Computed values

Formula	Case	Functional	Remark	Pt 4f7/2 BE (vs. EF, one-point calibration to experiment) [eV]	ΔEB(Pt 4f7/2) relative to the substrate line [eV]
bare Pt(111)	Pt atom (in C9H15Pt; bonded to 8 C) of the adsorbed product of the step Pt(MeCp)Me3 → C9H15Pt* + H* (Pt(MeCp)Me3 dissociates at a C-H bond of the ring's methyl), coverage 0.94 per nm²	PBEsol ΔSCF on r²SCAN+rVV10 geometries	its lab check passed, but had no case like this; the program warned about the relaxation's electronic state; the product may have lower forms; a charge-transfer final state, so the main line may lie higher; less sure for a transition metal in a compound	72.73	1.67